{"compound": "pristine molybdenum (110) substrate", "system": "surface Mo atom (bonded to 10 Mo, and to Cl of the adsorbate; level with the adsorbate-free surface's top heavy atom; one of 3 alike) beside adsorbed atomic Cl, surface concentration Γ = 0.89 nm⁻²", "method": "r2SCAN ΔSCF on r2SCAN+rVV10 geometries", "Mo 3d5/2 binding energy (referenced to the Fermi level, calibrated to one measured line) [eV]": 227.74, "molybdenum 3d5/2 core-electron binding energy shift (ΔCEBE) from the same level in the substrate [eV]": -0.15, "Mo 3d5/2 CLS in the initial-state approximation, relative to the substrate peak [eV]": 0.02, "Mo 3d5/2 final-state shift vs. the substrate line [eV]": -0.17}